Calculated properties

Compound	Symmetry	System	Method	Result
monoclinic Ga1 In5 Sb6	C2/m, #12	at p = 2 GPa	PBE	volume 27.2 Å³/atom
tetragonal La1 Na1 O6 Zr2	P4/mmm, #123	-	HSE06	calculated smallest direct gap 4.889 eV
monoclinic ordered Hf0.25Ti0.75N	C2/m, #12	under biaxial strain of -2% in the (100) plane	r2SCAN	density of states within about 0.2 eV of the Fermi level 0.393 states/eV per atom; energy relative to the unstrained cell 14.37 meV/atom; mean in-plane stress, positive in tension -11.49 GPa
orthorhombic B4 N3 P1	Pmm2, #25	-	PBE+D3(BJ)	volume 10.5 Å³/atom